Calculations on an O atom (bonded to 2 Si at 1.60 to 1.64 Å with an angle of 142°; 2.7 Å from the defect's centre; 1.7 Å into the Si from the interface) at interstitial O (charge 0; 0.1 Å into the Si from the interface) in a stack of Si(001)–SiO2 interface subjected to a biaxial compression of 1.5% with r2SCAN ΔSCF on HSE06 geometries (remark: atoms' shifts narrowly missed their lab check; one small model of the interface) yield a change in the same atom's O 1s binding energy on introducing the defect of 0.30 eV. Calculations on the H-Ba pair (H_i–Ba_Hf) in monoclinic HfO2 (charge -3, on the O site with 3 Hf at 2.04 to 2.14 Å, atom: O with 2 Hf at 1.96 to 2.05 Å, 2 O at 2.37 to 2.51 Å and 1 Ba at 2.45 Å, part of the defect) with r2SCAN ΔSCF (remark: such values missed their lab check) yield an O 1s BE shift referenced to the mean over O sites in the pristine host of -1.79 eV, an initial-state contribution to the O 1s core-level shift relative to the average over O sites in the perfect crystal of -1.66 eV and a final-state contribution to the O 1s core-level shift relative to the average over O sites in the perfect crystal of -0.13 eV. Calculations on an O atom (neighbours Ga at 1.81 Å (which has 4 O), Zn at 2.05 Å (4 O), In at 2.16 Å (6 O)) in amorphous In-Ga-Zn oxide (In:Ga:Zn = 2:1:3) (defect-free, quenched sample 5) with r2SCAN ΔSCF (remark: not checked against measurements; a learned potential made the glass) yield an O 1s BE shift vs. mean O BE of the defect-free film of -0.19 eV. Calculations on an O atom (bonded to 2 Si at 1.63 to 1.64 Å with an angle of 157°; 2.2 Å from the defect's centre; 3.5 Å into the amorphous SiO2 from the interface) at an O vacancy (charge 0; 2.6 Å into the amorphous SiO2 from the interface) in a stack of SiO2/4H-SiC(1-100) interface with PBEsol ΔSCF on HSE06 geometries (remark: atoms' shifts narrowly missed their lab check; one small model of the interface) yield an oxygen 1s binding energy minus its average over the interior of the amorphous SiO2 lacking the defect of -0.27 eV, an initial-state contribution to the O 1s core-level shift relative to the mean line position inside defect-free amorphous SiO2 of 0.05 eV and a core-hole relaxation contribution to the O 1s chemical shift vs. the defect-free a-SiO2 interior average of -0.32 eV. With HSE06 ΔSCF on r2SCAN geometries, we obtain for the N-Hf pair (N_O–Hf_Al) in rhombohedral LaAlO3 in R-3c (charge +2, atom: O with 1 N at 1.55 Å, 1 Al at 1.87 Å and 4 La at 2.47 to 3.22 Å, 1.5 Å from the defect) (remark: such values missed their lab check) a ΔBE(O 1s) vs. defect-free bulk of 2.49 eV. Calculations on an O atom (neighbours Zn at 2.03 Å (which has 5 O), In at 2.15 Å (5 O), In at 2.16 Å (6 O), In at 2.21 Å (5 O)) in amorphous multicomponent oxide with In, Ga and Zn cations in a mole ratio of 5:1:6 (quenched structure 5, no defects) with LAK ΔSCF on r2SCAN geometries (remark: not checked against measurements; a learned potential made the glass) yield an O 1s BE shift vs. mean O BE of the defect-free film of 0.12 eV. With RPBE ΔSCF on r2SCAN+rVV10 geometries, we obtain for an O atom (bonded to H and C, and to 2 Mo of the surface) of intact adsorbed tBuOH on pristine Mo(110) (adsorbed at a surface density of 0.89 × 10¹⁴ per cm²) (remark: not checked against measurements) a core-level O 1s binding-energy shift (relative to O bonded to H and C in gaseous tBuOH, after adding the adsorbate-free surface's work function) of -0.41 eV. Calculations on an added O atom (bonded to 6 Ti at 2.18 to 2.21 Å; 4.2 Å into the electrode from the electrode's outer plane) at O on N's site (4.2 Å into the electrode from the electrode's outer plane) in a stack of metal-insulator-metal stack of monoclinic (010) HfO2 with (001) TiN electrodes with r2SCAN ΔSCF (remark: atoms' shifts narrowly missed their lab check; one small model of the interface; the stack has a lower, rebuilt form; the shift's zero is unsure by a few tenths of an eV; includes this model's interface dipole) yield an O 1s CLS vs. the average BE 3–5.5 Å from the metal in defect-free m-HfO2(010) of 0.00 eV. Calculations on an O atom (bonded to 2 Al at 1.78 to 1.81 Å and 1 In at 2.15 Å; 4.8 Å from the defect's centre; 1.2 Å into the amorphous Al2O3 from the interface) at an In dangling bond (backed by two P and one O) (charge +1; 0.9 Å into the InP from the interface) in a stack of In-terminated InP(001)/Al2O3 heterostructure with PBEsol ΔSCF on HSE06 geometries (remark: atoms' shifts narrowly missed their lab check; one small model of the interface; includes a wider rearrangement of the stack) yield an oxygen 1s binding energy minus its average over the interior of the amorphous Al2O3 lacking the defect of 0.30 eV, an initial-state contribution to the O 1s core-level shift relative to the mean line position inside defect-free amorphous Al2O3 of 0.97 eV and a core-hole relaxation contribution to the O 1s chemical shift vs. the defect-free a-Al2O3 interior average of -0.67 eV. With HSE06 ΔSCF on r2SCAN geometries, we obtain for an O atom (neighbours Ga at 1.83 Å (which has 4 O), Ga at 1.92 Å (5 O), In at 2.14 Å (5 O); 2.6 Å from the defect) at an O vacancy holding one H (charge +1; as H on metal; the missing O was bonded to 1 In and 2 Ga; nearest metals Ga at 2.0 Å, In at 2.1 Å, Ga at 3.0 Å, Ga at 3.1 Å and Ga at 3.6 Å) in amorphous In-Ga-O with In:Ga = 1:5 (remark: not checked against measurements; a learned potential made the glass; without the cell's charged background, about 0.2 eV higher per unit of positive charge) an O 1s BE shift vs. mean O BE of the defect-free film of 0.53 eV. Calculations on an O atom (neighbours Zn at 1.95 Å (which has 4 O), Zn at 2.14 Å (5 O), In at 2.24 Å (5 O), In at 2.27 Å (6 O)) in amorphous In-Zn-O with In:Zn = 1:3 (quenched structure 6, no defects) with r2SCAN ΔSCF (remark: not checked against measurements; a learned potential made the glass) yield an O 1s BE shift vs. mean O BE of the defect-free film of -0.02 eV. With HSE06 ΔSCF on r2SCAN+rVV10 geometries, we obtain for an O atom (bonded to C and Ti; accepting an H bond from O; one of 4 alike) of intact adsorbed Ti(OEt)4 on hydroxylated α-Al2O3(0001) surface with 15.3 bridging OH groups per nm² (adsorbed at a surface density of 0.73 × 10¹⁴ per cm²) (remark: not checked against measurements) a core-level O 1s binding-energy shift (relative to O bonded to C and Ti in gaseous Ti(OEt)4) of -0.70 eV. Calculations on the Ge-Ge pair (Ge_La–Ge_La) in hexagonal La2O3 (charge -2, on the O site with 4 La at 2.37 to 2.45 Å, atom: O with 1 Ge at 1.83 Å and 2 La at 2.35 to 2.46 Å, part of the defect) with PBEsol ΔSCF on r2SCAN geometries (remark: such values missed their lab check) yield an O 1s BE shift referenced to the mean over O sites in the pristine host of 0.07 eV. With r2SCAN ΔSCF on HSE06 geometries, we obtain for an O atom (bonded to 3 Hf at 2.05 to 2.12 Å; 0.3 Å from the defect's centre; 3.1 Å into the monoclinic HfO2 from the interface) at an O vacancy (charge +2; 3.4 Å into the monoclinic HfO2 from the interface) in a stack of HfO2 (monoclinic, (001) orientation) on SiO2 (amorphous) (remark: atoms' shifts narrowly missed their lab check; one small model of the interface; atoms move off their sites; the defect has rebonded away from its first site) an O 1s BE shift vs. the mean BE inside defect-free m-HfO2 of 0.62 eV. Calculations on an O atom (neighbours Ga at 1.87 Å (which has 4 O), Ga at 1.89 Å (4 O), Ga at 1.91 Å (3 O); 2.98 Å from the defect) at an O vacancy (charge 0; the missing O was bonded to 1 Ga and 2 Zn; nearest metals Ga at 1.4 Å, Zn at 1.5 Å, Zn at 1.8 Å, Ga at 3.3 Å and Ga at 3.4 Å) in amorphous Ga-Zn-O with Ga:Zn = 1:1 with r2SCAN ΔSCF (remark: not checked against measurements; a learned potential made the glass) yield an O 1s BE shift vs. mean O BE of the defect-free film of 0.46 eV. With HSE06 ΔSCF, we obtain for an added O atom (bonded to 1 Al at 1.81 Å and 2 Ga at 1.93 to 1.94 Å; 1.2 Å into the Al0.25Ga0.75N from the interface at the N face (000-1) of Al0.25Ga0.75N) at an N dangling bond (backed by two Ga and one Al) with O in place of the N (charge 0; 1.2 Å into the Al0.25Ga0.75N from the interface at the N face (000-1) of Al0.25Ga0.75N) in a stack of Al2O3 on (0001) Al0.25Ga0.75N (remark: atoms' shifts narrowly missed their lab check; one small model of the interface; the glass has partly ordered; includes this model's interface dipole) an oxygen 1s binding energy minus its average over the interior of the amorphous Al2O3 lacking the defect of 0.11 eV. With PBEsol ΔSCF on r2SCAN+rVV10 geometries, we obtain for an O atom (bonded to C; accepting an H bond from O) of intact adsorbed CoCp(CO)2 on hydroxylated monoclinic ZrO2(-111), with 4.5 bridging OH per nm² (coverage 0.75 per nm²) (remark: not checked against measurements) a core-level O 1s binding-energy shift (relative to O bonded to C in gaseous CoCp(CO)2) of -0.47 eV. With PBEsol ΔSCF on HSE06 geometries, we obtain for an O atom (bonded to 4 Hf at 2.06 to 2.51 Å; 2.6 Å from the defect's centre; 4.3 Å into the amorphous HfO2 from the interface) at an O vacancy (charge -2; spin moment 2 μB; 5.1 Å into the amorphous HfO2 from the interface) in a stack of amorphous HfO2/amorphous Al2O3 heterostructure (remark: atoms' shifts narrowly missed their lab check; one small model of the interface; the mean of any spin-split line; includes a wider rearrangement of the stack) a change in the same atom's O 1s binding energy on introducing the defect of -0.26 eV. With r2SCAN ΔSCF, we obtain for a hydroxyl's O at interstitial H (charge -1; with two electrons trapped on metals) in amorphous In-Ga-Zn oxide (In:Ga:Zn = 1:1:4) (remark: a learned potential made the glass; without the cell's charged background, about 0.2 eV higher per unit of positive charge; most sites may ionize in a larger cell; some sites aren't minima in HSE06; some sites include a lasting rearrangement of the glass; most sites are probably less stable than at charge +1) an O 1s core-level shift (CLS) averaged over the 7 sites with 3 Zn as bonded neighbours and referenced to the mean O binding energy in the defect-free film of 1.12 eV. With HSE06 ΔSCF on r2SCAN geometries, we obtain for the O atom (of those within 4 Å) whose 1s level changes most at an O vacancy holding one H (charge -1; with two electrons trapped on metals) in amorphous In-Ga-Zn oxide (In:Ga:Zn = 3:1:2) (remark: not checked against measurements; a learned potential made the glass; without the cell's charged background, about 0.2 eV higher per unit of positive charge; most sites may ionize in a larger cell; some sites aren't minima in HSE06; some sites include a lasting rearrangement of the glass; most sites are probably less stable than at charge +1) a mean O 1s core-level binding-energy shift over 22 sites (relative to the O mean in the defect-free film) of -0.41 eV, a XPS binding-energy shift of O 1s from the oxygen average in the defect-free film (lowest value among 22 sites) of -1.01 eV, an Eb(O 1s, highest of 22 sites) − Eb(O 1s, defect-free film mean) of 0.71 eV, a relative O 1s binding energy (O mean in the defect-free film set to zero), mean across the 4 sites with 2 In + 1 Ga coordination of -0.06 eV, an O 1s BE shift vs. the defect-free film's O mean (average of the 3 sites with 2 In, 1 Ga, and 1 Zn nearest neighbors) of -0.20 eV and a relative O 1s binding energy (O mean in the defect-free film set to zero), mean across the 3 sites with 2 In + 1 Zn coordination of -0.82 eV. Calculations on an O atom (neighbours Ga at 1.83 Å (which has 4 O), Zn at 1.97 Å (5 O), In at 2.15 Å (5 O)) in a-InGaZnO4 cooled at a rate of 3 × 10¹² K/s (quenched structure 6, no defects) with r2SCAN ΔSCF (remark: not checked against measurements; a learned potential made the glass) yield an O 1s BE shift vs. mean O BE of the defect-free film of -0.23 eV. With r2SCAN ΔSCF, we obtain for an O atom (of a hydroxyl; neighbours Zn at 1.97 Å (which has 5 O), In at 2.18 Å (5 O); H at 0.974 Å; 0.97 Å from the defect) at interstitial H (charge -1; as a hydroxyl; nearest metals Zn at 2.5 Å, In at 2.6 Å, In at 2.6 Å, In at 2.7 Å and In at 3.1 Å) in amorphous In-Zn oxide (In:Zn = 5:1) (remark: a learned potential made the glass; it may ionize in a larger cell; metals trap two of the electrons, and in HSE06 such forms are almost never as stable as charge +1; includes a lasting rearrangement of the glass; without the cell's charged background, about 0.2 eV higher per unit of positive charge) an O 1s BE shift vs. mean O BE of the defect-free film of 0.72 eV. With PBEsol ΔSCF on r2SCAN+rVV10 geometries, we obtain for an O atom (bonded to C and Al, and to Mg of the surface) of intact adsorbed AlMe2(OiPr) on clean MgO(100) (adsorbed at a surface density of 0.71 × 10¹⁴ per cm²) (remark: not checked against measurements) a ΔEB(O 1s) relative to gas-phase Al(CH3)2(OiPr) (O bonded to C and Al) of -1.17 eV. Calculations on an O atom (bonded to 1 Zn at 2.08 Å, 1 Hf at 2.15 Å and 1 In at 2.20 Å; 4.5 Å from the defect's centre; 1.9 Å into the amorphous InGa3Zn2O8 from the interface) at an O vacancy (charge +2; 2.0 Å into the amorphous HfO2 from the interface) in a stack of amorphous HfO2/amorphous InGa3Zn2O8 heterostructure with r2SCAN ΔSCF on HSE06 geometries (remark: atoms' shifts narrowly missed their lab check; one small model of the interface) yield a change in the same atom's O 1s binding energy on introducing the defect of 0.58 eV. With HSE06 ΔSCF on r2SCAN geometries, we obtain for an O atom (of a hydroxyl; neighbours Ga at 1.89 Å (which has 4 O), Ga at 1.97 Å (5 O); H at 0.984 Å; 0.98 Å from the defect) at interstitial H (charge +1; as a hydroxyl; nearest metals Ga at 2.3 Å, Ga at 2.4 Å, In at 2.8 Å, Ga at 2.9 Å and In at 3.0 Å) in amorphous multicomponent oxide with In, Ga and Zn cations in a mole ratio of 1:2:1 (remark: a learned potential made the glass; includes a lasting rearrangement of the glass; without the cell's charged background, about 0.2 eV higher per unit of positive charge) an O 1s BE shift vs. mean O BE of the defect-free film of 2.08 eV. Calculations on an O atom (bonded to 2 Si at 1.60 to 1.62 Å with an angle of 153°; 3.3 Å from the defect's centre; 3.0 Å into the amorphous SiO2 from the interface at the Ga face (0001) of GaN) at a Ga dangling bond (backed by three N) with added F (charge 0; at the interface at the Ga face (0001) of GaN) in a stack of SiO2 on the polar planes of GaN with HSE06 ΔSCF (remark: atoms' shifts narrowly missed their lab check; one small model of the interface) yield a change in the same atom's O 1s binding energy on introducing the defect of -0.22 eV. Calculations on an O atom (bonded to 1 O at 1.48 Å and 3 Hf at 2.18 to 2.66 Å; 5.3 Å from the defect's centre; 4.0 Å into the amorphous HfO2 from the interface) at an O vacancy with added 2 F (charge +2; 0.9 Å into the amorphous HfO2 from the interface) in a stack of amorphous HfO2/amorphous InGaZnO4 heterostructure with HSE06 ΔSCF (remark: atoms' shifts narrowly missed their lab check; one small model of the interface; includes a wider rearrangement of the stack; atoms move off their sites) yield an oxygen 1s binding energy minus its average over the interior of the amorphous HfO2 lacking the defect of 2.69 eV. With r2SCAN ΔSCF on HSE06 geometries, we obtain for an O atom (bonded to 1 H at 0.96 Å and 2 Hf at 2.15 to 2.25 Å; bonded to the added H; 1.0 Å into the amorphous HfO2 from the interface) at an O vacancy with added NH (charge +6; 0.7 Å into the amorphous In3GaZn2O8 from the interface) in a stack of amorphous HfO2/amorphous In3GaZn2O8 heterostructure (remark: atoms' shifts narrowly missed their lab check; one small model of the interface; includes a wider rearrangement of the stack; atoms move off their sites; the passivant doesn't stay bonded at the defect; a lower structure may be missing) a change in the same atom's O 1s binding energy on introducing the defect of 3.01 eV. Calculations on an O atom (neighbours In at 2.07 Å (which has 5 O), In at 2.08 Å (5 O), In at 2.11 Å (5 O); 2.34 Å from the defect) at interstitial H (charge -1; as H on metal; nearest metals In at 1.8 Å, In at 2.1 Å, In at 2.3 Å, In at 2.8 Å and In at 3.5 Å) in amorphous In-Ga-O with In:Ga = 3:1 with r2SCAN ΔSCF (remark: not checked against measurements; a learned potential made the glass; usually not the lowest form at this charge; without the cell's charged background, about 0.2 eV higher per unit of positive charge) yield an O 1s BE shift vs. mean O BE of the defect-free film of -0.16 eV. Calculations on an O atom (neighbours Ga at 1.86 Å (which has 4 O), Ga at 1.89 Å (6 O), In at 2.17 Å (6 O)) in amorphous In-Ga oxide (In:Ga = 2:1) (defect-free, quenched sample 8) with r2SCAN ΔSCF (remark: not checked against measurements; a learned potential made the glass) yield an O 1s BE shift vs. mean O BE of the defect-free film of 0.25 eV. Calculations on an O atom (neighbours In at 2.09 Å (which has 5 O), In at 2.15 Å (6 O), In at 2.18 Å (5 O), In at 2.31 Å (6 O); 2.48 Å from the defect) at an O vacancy (charge +2; the missing O was bonded to 4 In; nearest metals In at 2.1 Å, In at 2.3 Å, In at 2.5 Å, In at 2.6 Å and In at 3.3 Å) in amorphous In-Zn oxide (In:Zn = 2:1) with LAK ΔSCF on r2SCAN geometries (remark: not checked against measurements; a learned potential made the glass; without the cell's charged background, about 0.2 eV higher per unit of positive charge) yield an O 1s BE shift vs. mean O BE of the defect-free film of 0.12 eV. Calculations on an O atom (of a hydroxyl; neighbours Ga at 1.87 Å (which has 4 O), In at 2.20 Å (5 O); H at 0.975 Å; 0.97 Å from the defect) at interstitial H (charge +1; as a hydroxyl; nearest metals Ga at 2.4 Å, In at 2.6 Å, Ga at 2.7 Å, Zn at 2.9 Å and Ga at 3.2 Å) in amorphous In-Ga-Zn oxide (In:Ga:Zn = 1:3:2) with HSE06 ΔSCF on r2SCAN geometries (remark: a learned potential made the glass; without the cell's charged background, about 0.2 eV higher per unit of positive charge) yield an O 1s BE shift vs. mean O BE of the defect-free film of 1.67 eV.